| Compound | Space group | Functional | Remark | Total energy with respect to the I41md-ordered phase [meV per atom] |
|---|---|---|---|---|
| PtAlO4 | P-42_1m | PET-OMAD-S (machine-learned potential) | - | 2.118 |
| ZrSnO4 | Pmm2 | MACE-MPA-0+D3(BJ) (machine-learned potential) | - | -24.05 |
| IrAlO4 | Pmmn | vdW-DF | doubtful: it includes the strain energy of another functional's geometry | 4.478 |
| GeSnC | P2/c | DFT (r2SCAN) | - | -112.0 |
| TiIrO4 | Cmmm | BEEF-vdW | doubtful: it includes the strain energy of another functional's geometry | -2.655 |
| Zr4NO | Pmmm | DFT-LDA | doubtful: it includes the strain energy of another functional's geometry | 2.497 |
| MoGeO4 | P-42_1m | DFT (PBEsol) | doubtful | 0.932 |